1. LaCuS₂ (R-3m, no. 166): r2SCAN crystallographic density D_x 3.747 g/cm^3, mean distance to the closest neighbouring atom 2.309 angstrom, unit-cell edge length a 4.418 angstrom, lattice parameter c 20.97 angstrom, first-shell ⟨d⟩ at the S site 2.112 angstrom [experiment: LaCuS2 (monoclinic, P21/c): density = 5.3 g/cm³ (single crystal, X-ray density)]
2. rock-salt cesium fluoride (Fm-3m, no. 225): LDA longitudinal wave speed c_L in a polycrystal 3.111 km/s, shear sound speed (polycrystalline) 1.519 km/s, Debye temperature Θ_D from the average sound velocity 175.2 K [experiment: Debye temperature = 245 K (from measurements near half the Debye temperature)]